compound	symmetry	system	experiment	theory	computed VBM–CBM gap [eV]
AlCu	P6/mmm, #191	uniaxial [1-100] strain of +1.2%	unstrained AlCu (body-centered orthorhombic): band gap 0 eV (metallic, no gap)	AM05	0.00
SiCN2	Pmn21	+1% biaxial strain in the (001) plane	-	optB88-vdW	1.85
Zr3Ti3Sn2Si	P-62m	-	-	HISS	0.00
Ti5MoCN5	P3m1, #156	-	-	HSE	0.00
CdPbSSe	P3m1, #156	at the lattice parameters of CdHgSSe	-	HSE	1.01
Cd3Hg2Se5	R3m	-0.5% biaxial strain in the (10-10) plane	-	HSE	0.67
K3TlF4	Pm-3m, #221	-	-	DD-r2SCANH	6.76
δ-Al3Ni2	P-3m1	+0.75% shear strain between [0001] and [11-20]	-	HSE	0.00
ordered FrK2I2Br0.5Cl0.5	Cm, #8	-	-	DD-r2SCANH	6.26
rubidium oxide	R-3m, #166	-	-	PBE0	1.92
SrLi2GeS2Se2	C2, #5	(001) plane strained biaxially by -2%	-	RS-DDH	3.01
ordered Ga0.5Al0.5BP2	Amm2, #38	-	-	TASK	1.28